compound  system  theory  remark  quadrupole coupling C_Q of ¹¹⁵In [MHz]
amorphous InGaZnO4 (cooled at 3 K/ps)  In atom (bonded to 5 O at 2.02 to 2.18 Å), defect-free, quenched sample 8  r2SCAN with semicore states  such values missed their lab check, which had only other elements; a learned potential made the glass  383